1. Fe3Co3NiPd2 in P31m, (10-10) surface, 7.7 Å film: GGA-PBEsol spin polarization near the Fermi level -72.56 %
2. Fe2CoPd in P4/mmm, (110) surface, 3.8 Å film: GGA-PBE (remark: doubtful) spin polarization near the Fermi level -62.16 %
3. AlMo4S8 in I-4m2, #119, Sb_S (3-fold site), 1/16 substitution: GGA-PBEsol (remark: doubtful: the result may owe much to the strain of another method's geometry) spin polarization near the Fermi level -2.50 %
4. NiFe2 in P-3m1, #164, Co_Ni, 1/9 substitution: GGA-PBEsol (remark: doubtful) spin polarization near the Fermi level -36.15 %